amorphous Si3N4 with 4.3 NH2 and 4.3 NH per nm², carrying the product of N-H* + Ru(acac)2(CO)2 → N-Ru(acac)(CO)2* + Hacac, H2 adsorbed, 2.33 nm² cell | transition-state theory on ωB97M-V//r²SCAN+rVV10 (remark: not checked against measurements; one patch of a glass that a learned potential made; the precursor's own reaction is doubtful; the slab has a lower form) | Arrhenius activation energy of molecular desorption at 250 °C: 0.52 eV | log10 of the rate constant for non-dissociative desorption in s⁻¹ at 150 °C: 9.2 | log10 of the rate constant for non-dissociative desorption in s⁻¹ at 250 °C: 10.4 | log10 of the rate constant for non-dissociative desorption in s⁻¹ at 350 °C: 11.2 | log10 of the rate constant for non-dissociative desorption in s⁻¹ at 450 °C: 11.7
a-SiO₂ with a surface OH coverage of 4.1 per nm², Mo(CO)6 adsorbed on a full inhibitor layer of octylphosphonic acid (bound by OctPO3H2 + OH* → PC8H18O3* + H2O; 4.1 per nm²), less one molecule per cell,, surface cell area 1.45 nm² | transition-state theory on r²SCAN+rVV10 (remark: not checked against measurements; one patch of a glass that a learned potential made; the reference layer relaxed to a lower form; the slab has a lower form; with estimated vibrations) | Arrhenius activation energy of molecular desorption at 250 °C: 0.37 eV | lg(A/s⁻¹) for desorption of the undissociated molecule, T = 250 °C: 16.4 | log10 of the rate constant for non-dissociative desorption in s⁻¹ at 150 °C: 12.0 | log10 of the rate constant for non-dissociative desorption in s⁻¹ at 250 °C: 12.9
amorphous Al2O3 with 7.2 OH per nm², H2O adsorbed on a full inhibitor layer of butylphosphonic acid (bound by BuPO3H2 + OH* → PC4H10O3* + H2O; 5.4 per nm²), 1.11 nm² cell | transition-state theory on ωB97M-V//r²SCAN+rVV10 (remark: r2SCAN+rVV10 missed its lab check on layers' densities and losses; one patch of a glass that a learned potential made; the reference surface relaxed to a lower form; the slab has a lower form) | Arrhenius activation energy of molecular desorption at 250 °C: 0.32 eV | log10 of the rate constant for non-dissociative desorption in s⁻¹ at 150 °C: 12.1 | log10 of the rate constant for non-dissociative desorption in s⁻¹ at 250 °C: 12.8
a-HfO₂ with a surface OH coverage of 6.7 per nm², H2O adsorbed on a full inhibitor layer of trimethoxy(phenyl)silane (bound by SiPh(OMe)3 + H* → SiC8H11O2* + CH4O; 2.5 per nm²), surface cell area 1.19 nm² | transition-state theory on r²SCAN+rVV10 (remark: this method missed its lab check on layers' densities and losses; one patch of a glass that a learned potential made) | Arrhenius activation energy of molecular desorption at 250 °C: 0.69 eV | lg(A/s⁻¹) for desorption of the undissociated molecule, T = 250 °C: 16.5 | log10 of the rate constant for non-dissociative desorption in s⁻¹ at 150 °C: 8.2 | log10 of the rate constant for non-dissociative desorption in s⁻¹ at 250 °C: 9.8 | log10 of the rate constant for non-dissociative desorption in s⁻¹ at 350 °C: 10.9 | log10 of the rate constant for non-dissociative desorption in s⁻¹ at 450 °C: 11.6
TiN (100), bare, MoCl5 adsorbed on a full inhibitor layer of diethyl disulfide (bound by Et2S2 → 2 C2H5S*; 2.8 per nm²), less one molecule per cell,, surface cell area 1.78 nm² | transition-state theory on r²SCAN+rVV10 (remark: not checked against measurements; the adsorbed precursor is ionized, so this holds only at about one per cell; with estimated vibrations) | Arrhenius activation energy of molecular desorption at 400 °C: 1.84 eV | lg(A/s⁻¹) for desorption of the undissociated molecule, T = 400 °C: 16.8 | log10 of the rate constant for non-dissociative desorption in s⁻¹ at 250 °C: -0.9 | log10 of the rate constant for non-dissociative desorption in s⁻¹ at 400 °C: 3.1 | log10 of the rate constant for non-dissociative desorption in s⁻¹ at 550 °C: 5.6
bare Cu(100), bis(ethylcyclopentadienyl)ruthenium adsorbed on a full inhibitor layer of aniline (bound by aniline → C6H6N* + ½ H2; 3.9 per nm²), 1.01 nm² cell | transition-state theory on rev-vdW-DF2//r²SCAN+rVV10 (remark: not checked against measurements; crowded by its periodic images; with estimated vibrations) | Arrhenius activation energy of molecular desorption at 250 °C: 0.66 eV | log10 of the rate constant for non-dissociative desorption in s⁻¹ at 150 °C: 10.4 | log10 of the rate constant for non-dissociative desorption in s⁻¹ at 250 °C: 11.9 | log10 of the rate constant for non-dissociative desorption in s⁻¹ at 350 °C: 12.9
disordered RuO2 layer on Ru(0001), with 3.8 OH per nm² (a model of ruthenium's native oxide), bis(ethylcyclopentadienyl)ruthenium adsorbed on a full inhibitor layer of bis(dimethylamino)dimethylsilane (bound by SiMe2(NMe2)2 + H* → SiC4H12N* + C2H7N; 1.9 per nm²), less one molecule per cell,, 1.57 nm² cell | transition-state theory on optB88-vdW//r²SCAN+rVV10 (remark: not checked against measurements; its electronic state is in doubt; one patch of a glass that a learned potential made; with estimated vibrations) | Arrhenius activation energy of molecular desorption at 250 °C: 1.07 eV | log10 of the rate constant for non-dissociative desorption in s⁻¹ at 150 °C: 5.4 | log10 of the rate constant for non-dissociative desorption in s⁻¹ at 250 °C: 7.9 | log10 of the rate constant for non-dissociative desorption in s⁻¹ at 350 °C: 9.6
model of the native oxide film on cobalt, wurtzite CoO(0001) with bridging OH at a surface density of 5.7 nm⁻², MoO2Cl2 adsorbed on a full inhibitor layer of butylphosphonic acid (bound by BuPO3H2 → PC4H10O3* + H*; 2.8 per nm²), surface cell area 1.40 nm² | transition-state theory on r²SCAN+rVV10 (remark: not checked against measurements; with estimated vibrations) | Arrhenius activation energy of molecular desorption at 400 °C: 1.15 eV | lg(A/s⁻¹) for desorption of the undissociated molecule, T = 400 °C: 19.0 | log10 of the rate constant for non-dissociative desorption in s⁻¹ at 250 °C: 7.9 | log10 of the rate constant for non-dissociative desorption in s⁻¹ at 400 °C: 10.4 | log10 of the rate constant for non-dissociative desorption in s⁻¹ at 550 °C: 12.0
a-WO₃ surface (4.1 OH nm⁻²) representing the native oxide of tungsten, tricarbonyl(trimethylenemethane)ruthenium adsorbed on a full inhibitor layer of 3-hexyne (bound by hexyne + H* → C6H11*; 2.7 per nm²), less one molecule per cell,, surface cell area 1.46 nm² | transition-state theory on optB88-vdW//r²SCAN+rVV10 (remark: not checked against measurements; one patch of a glass that a learned potential made; with estimated vibrations) | Arrhenius activation energy of molecular desorption at 250 °C: 0.79 eV | log10 of the rate constant for non-dissociative desorption in s⁻¹ at 150 °C: 8.1 | log10 of the rate constant for non-dissociative desorption in s⁻¹ at 250 °C: 9.9 | log10 of the rate constant for non-dissociative desorption in s⁻¹ at 350 °C: 11.2
bare (110) face of tungsten, dimethylbis(methylcyclopentadienyl)hafnium adsorbed on a full inhibitor layer of aniline (bound by aniline → C6H6N* + ½ H2; 2.7 per nm²), surface cell area 1.48 nm² | transition-state theory on optB88-vdW//r²SCAN+rVV10 (remark: not checked against measurements; with estimated vibrations) | Arrhenius activation energy of molecular desorption at 250 °C: 0.92 eV | log10 of the rate constant for non-dissociative desorption in s⁻¹ at 150 °C: 7.4 | log10 of the rate constant for non-dissociative desorption in s⁻¹ at 250 °C: 9.5 | log10 of the rate constant for non-dissociative desorption in s⁻¹ at 350 °C: 10.9
bare Ru(0001), tetrakis(dimethylamido)hafnium adsorbed on a full inhibitor layer of phenol (bound by phenol → C6H5O* + ½ H2; 2.5 per nm²), 1.57 nm² cell | transition-state theory on optB88-vdW//r²SCAN+rVV10 (remark: not checked against measurements; with estimated vibrations) | Arrhenius activation energy of molecular desorption at 250 °C: 0.91 eV | log10 of the rate constant for non-dissociative desorption in s⁻¹ at 150 °C: 8.2 | log10 of the rate constant for non-dissociative desorption in s⁻¹ at 250 °C: 10.3 | log10 of the rate constant for non-dissociative desorption in s⁻¹ at 350 °C: 11.7
OH/H₂O-terminated GaN(0001), with OH on 3/4 and H₂O on 1/4 of the topmost Ga atoms, MoO2Cl2 adsorbed, surface cell area 1.05 nm² | transition-state theory on HSE06-D3(BJ)//r²SCAN+rVV10 (remark: not checked against measurements; includes a rearrangement of the surface; the polar slab has an unscreened field; the slab has a lower form) | Arrhenius activation energy of molecular desorption at 250 °C: 1.58 eV | log10 of the rate constant for non-dissociative desorption in s⁻¹ at 150 °C: 0.8 | log10 of the rate constant for non-dissociative desorption in s⁻¹ at 250 °C: 4.4 | log10 of the rate constant for non-dissociative desorption in s⁻¹ at 350 °C: 6.8 | log10 of the rate constant for non-dissociative desorption in s⁻¹ at 450 °C: 8.6
bare (0001) face of cobalt, dicarbonyl(cyclopentadienyl)cobalt adsorbed, surface cell area 0.84 nm² | transition-state theory on r²SCAN+rVV10 | Arrhenius activation energy of molecular desorption at 250 °C: 2.69 eV | lg(A/s⁻¹) for desorption of the undissociated molecule, T = 250 °C: 18.9 | log10 of the rate constant for non-dissociative desorption in s⁻¹ at 150 °C: -13.2 | log10 of the rate constant for non-dissociative desorption in s⁻¹ at 250 °C: -7.0 | log10 of the rate constant for non-dissociative desorption in s⁻¹ at 350 °C: -2.9 | log10 of the rate constant for non-dissociative desorption in s⁻¹ at 450 °C: 0.1
bare cubic-phase TaN(100) with a distortion, pyridine adsorbed, surface cell area 1.54 nm² | transition-state theory on optB88-vdW//r²SCAN+rVV10 (remark: not checked against measurements; a structure isn't fully relaxed; its electronic state is in doubt; the ideal slab's distortion is peculiar to this cell) | Arrhenius activation energy of molecular desorption at 250 °C: 2.23 eV | log10 of the rate constant for non-dissociative desorption in s⁻¹ at 150 °C: -8.0 | log10 of the rate constant for non-dissociative desorption in s⁻¹ at 250 °C: -2.9 | log10 of the rate constant for non-dissociative desorption in s⁻¹ at 350 °C: 0.5 | log10 of the rate constant for non-dissociative desorption in s⁻¹ at 450 °C: 3.0